Computed values

surface reaction CHCHCCH_ads → CHCHCC_ads + H_ads on single-crystal Ru(101̄5) / rev-vdW-DF2 / d(C–H) at the transition state for the bond being cleaved 1.54 Å / magnitude of the TS imaginary frequency with the slab atoms held fixed 827 cm-1 / transition-state net Bader charge of the adsorbate -1.00 e / zero-point energy correction to the forward activation energy -0.10 eV
single Mo adatom on 1.5% biaxially tensile-strained Ta(110) / r2SCAN+rVV10 (remark: this method missed its lab check on metal adatoms) / adsorption energy relative to the free atom (negative = bound) -4.891 eV
clean AlN(101̄0) slab, surface Al atom (bonded to 3 N, and to N of the adsorbate; level with the adsorbate-free surface's top heavy atom) beside intact adsorbed NH3, coverage 1.08 per nm² / r2SCAN+rVV10 / shortest Al–N bond length 1.79 Å / longest Al–N bond length 1.89 Å / Al–N(ads) bond length 1.99 Å
low-density amorphous InGaZnO₄ (5.24 g/cm³), O atom (bonded to 2 In and 1 Zn at 2.00 to 2.18 Å), defect-free, quenched sample 2 / r2SCAN with semicore states (remark: such values missed their lab check; a learned potential made the glass) / ¹⁷O quadrupolar coupling constant C_Q 5.67 MHz
zirconium(IV) oxide (ZrO₂) (P4₂/nmc, no. 137), tetragonal structure, in tension along [001], other stresses relaxed / HSE06 on r2SCAN geometries (remark: past the first instability in r2SCAN; on a coarse k-mesh that may miss the band edges) / band gap at the r2SCAN maximum stress 6.04 eV
gas-phase ion-pair formation e⁻ + AlH2(vinyl) → AlH2⁺ + C2H3⁻ + e⁻ / B2GP-PLYP-D3(BJ)//ωB97X-D3(BJ) (remark: not checked against measurements) / thermodynamic threshold energy at 0 K 10.34 eV
Sr-doped polar orthorhombic Hf₀.₅Zr₀.₅O₂ (Pca2₁) with Sr on 6.25% of cation sites and charge-compensating vacancies on 3.12% of O sites, stress-free, one quasi-random Hf15Zr15Sr2O62 cell / hybrid DFT (HSE06) (remark: not checked against measurements) / orientationally averaged ε_∞ 4.44
titanium(III) nitride (TiN) (Fm3̄m, no. 225), (375)-oriented surface, unreconstructed, vicinal to N-ended (111), lowest-energy edge termination in PBEsol at midway chemical potentials, whose least coordinated atom is N with 3 neighbours, with 1 fewer N atom per period than the crystal and its terraces would have / LDA on rescaled PBEsol geometries (remark: not checked against measurements) / vacuum work function 5.1 eV [observed: TiN (Fm-3m): work function = 4.6 eV]
amorphous In-Ga-Zn oxide (In:Ga:Zn = 1:3:2), O atom (neighbours Ga at 1.83 Å (which has 4 O), Zn at 1.93 Å (4 O), Zn at 1.96 Å (4 O); 2.37 Å from the defect) at interstitial H (charge 0; as H on metal; nearest metals Zn at 1.8 Å, Ga at 1.9 Å, Ga at 2.8 Å, Ga at 2.8 Å and Zn at 3.1 Å) / LAK on r2SCAN geometries (remark: a learned potential made the glass; this form is never the stable one in HSE06) / integrated s spin density within the atom's PAW sphere 0.005 electrons / spin-up minus spin-down p occupancy of the atom's PAW sphere 0.203 electrons
Si(111), with one H on each top Si atom, etch step (*Si)3SiH + Cl2(g) → (*Si)3SiCl + HCl(g) (Cl2 replacing H), 1.15 nm² cell / RPBE//r2SCAN+rVV10 (remark: r2SCAN+rVV10 missed its lab check on barriers; a lower path may exist) / intrinsic activation energy (relative to the adsorbed reactant) 0.44 eV / saddle-point energy relative to the separated reactants 0.59 eV / reverse barrier height referenced to the adsorbed products 3.00 eV / effective activation energy E_a,eff (largest uphill climb from any state to a later one, desorption included) 0.59 eV
single manganese solute atom on a substitutional site 4.4 Å below the (110) surface of molybdenum / rev-vdW-DF2 / z(Mn) − z(top atoms of clean surface) -4.40 Å / off-site relaxation distance of manganese 0.03 Å / nearest Mn–Mo separation 2.70 Å / net Bader charge of Mn 0.06 e / change in the slab's magnetic moment 2.3 μB / maximum relaxation distance of any host atom 0.05 Å
the gas-phase dissociative ionization e⁻ + WFCl2 → WFCl⁺ + Cl + 2 e⁻ / CCSD(T)//ωB97X-D3(BJ) (remark: not checked against measurements) / thermodynamic threshold energy at 0 K 12.42 eV
silicon-rich hydrogenated amorphous silicon nitride (SiN:H) with 13% H (modelled as Si52N56H16), reaction Si-N + H2O → Si-OH + H-N of one molecule with one Si-N bond, mean over 3 typical bonds / rev-vdW-DF2 on r2SCAN+rVV10 geometries (remark: barely checked against measurements; the glass is a bond-switching model; probably about 0.2 eV too low, to judge by coupled cluster on molecules; many such bonds gave no path; at some sites the attacked bond doesn't fully break) / barrier height ΔE‡ relative to the infinitely separated molecule and glass 1.34 eV
a-HfO₂ with a surface OH coverage of 6.7 per nm², H2 adsorbed on a full inhibitor layer of aniline (bound by aniline + OH* → C6H6N* + H2O; 4.2 per nm²), 1.19 nm² cell / optB88-vdW//r2SCAN+rVV10 (remark: r2SCAN+rVV10 missed its lab check on layers' densities and losses; one patch of a glass that a learned potential made) / energy change on adsorption of the intact molecule (negative if bound) -0.06 eV
gas-phase negative ion formation via e⁻ + LaOF → LaF + O⁻ / CCSD(T)//ωB97X-D3(BJ) (remark: not checked against measurements) / thermodynamic threshold energy at 0 K 5.95 eV
β-trisilicon tetranitride, nitrogen self-interstitial, net spin 0 μB at charge -1 and 1 μB at charge -2, in a metastable form at charge -1 / hybrid DFT (HSE06) (remark: one charge is never the lowest (negative U); such values missed their lab check) / ΔE_rel at q = -1, initial geometry q = -2 2.23 eV / electron–phonon coupling strength (Huang–Rhys factor) in charge state -1, from the geometry of charge state -2 29 / 1D effective phonon energy ħΩ, charge -1, -1/-2 CCD 74 meV / 1D effective phonon energy ħΩ, charge -2, -1/-2 CCD 72 meV / spectral width of the emission at T = 0 K (h⁺ capture, initial q = -2) 0.72 eV
amorphous gallium-zinc oxide (2:1 Ga:Zn), H atom (neighbours Ga at 1.58 Å (which has 3 O), Ga at 1.86 Å (4 O); nearest O at 2.42 and 2.44 Å) at interstitial H (charge -1; as H on metal; nearest metals Ga at 1.6 Å, Ga at 1.9 Å, Ga at 2.6 Å, Zn at 2.7 Å and Zn at 3.2 Å) / DFT (r2SCAN) (remark: such values missed their lab check, which had only other elements; a learned potential made the glass; usually not the lowest form at this charge) / C_Q (e²qQ/h) of ²H 0.085 MHz / asymmetry parameter of the nuclear quadrupole interaction 0.25
methylated amorphous SiO₂ as a model for SiOCH, with 2.8 Si–CH₃ nm⁻² and 1.4 OH nm⁻², reaction C-H* + RuO4 → C-(RuO4·H)* at a full inhibitor layer of HCOOH (bound by HCOOH + OH* → CHO2* + H2O; 1.4 per nm²), less one molecule per cell,, 1.45 nm² cell, gas at 10 Pa / transition-state theory on ωB97M-V//r2SCAN+rVV10 (remark: not checked against measurements; its electronic state is in doubt; one patch of a glass that a learned potential made; the slab may have a lower form; with estimated vibrations) / log10 of the surface reaction rate constant relative to the adsorbed state, k in s⁻¹, T = 250 °C -0.5
*WHO₂Cl + *H → *WO₂Cl + *H₂ on W(110) / RPBE//rev-vdW-DF2 (remark: probably too high; only an estimate, as no saddle converged) / transition-state energy relative to the separately adsorbed reactants 1.49 eV
the gas-phase dissociative ionization e⁻ + CuCp(CNMe) → Cu(CNMe) + Cp⁺ + 2 e⁻, CNMe: methyl isocyanide / B2GP-PLYP-D3(BJ)//ωB97X-D3(BJ) (remark: not checked against measurements) / thermodynamic threshold energy at 0 K 12.14 eV
an O vacancy with added N near the interface of amorphous Al2O3 on amorphous In3GaZn2O8, 0.4 Å into the amorphous In3GaZn2O8 from interface 1 / hybrid DFT (HSE06) (remark: one site in one model; the glass itself may hold the carrier; the passivant doesn't stay bonded at the defect; this method missed its lab check) / +2/+1 trap level above the valence band edge of amorphous In₃GaZn₂O₈ 0.67 eV
two-atom system of uncharged Al and Xe in free space, lowest electronic state found, spin-unrestricted / scalar-relativistic r2SCAN / ⟨S²⟩ at 0.6 Å 0.75 / ⟨S²⟩ at 0.7 Å 0.79 / ⟨S²⟩ at 0.8 Å 0.89 / ⟨S²⟩ at 0.9 Å 0.94 / ⟨S²⟩ at 1 Å 0.87 / ⟨S²⟩ at 1.1 Å 0.82
zinc-blende gallium monoarsenide, substitutional phosphorus on the gallium site, charge +1, spin 1/2, about C3v symmetry, nucleus: As with 4 Ga at 2.45 Å, 7.99 Å from the atom with the most spin, mean of 6 alike / r2SCAN on HSE06 geometries (remark: rough, as it's sensitive to the k-mesh; the isotropic part lacks core polarization; in a test radical the isotropic part was over 25% off the all-electron value) / ⁷⁵As isotropic hyperfine coupling constant a_iso 21.0 MHz / axial hyperfine interaction parameter b for ⁷⁵As (where A∥ = a + 2b) 0.54 MHz
gaseous InH3(NCMe)⁻, doublet, in loosely held pieces, anion of: (acetonitrile)trihydridoindium / ωB97X-D3(BJ) / ZPE 1.681 eV